Calculated properties

r2SCAN predicts that Ag4 Ba1 Ge2 Si2 Sr1 (space group Amm2) (ε_biax = +1.5% in the (001) plane) (remark: without LO-TO splitting) has a highest zone-center phonon frequency of 313 cm⁻¹.
r2SCAN gives Cu3 Pt1 (space group R-3m) (remark: without LO-TO splitting) a highest zone-center phonon frequency of 255 cm⁻¹.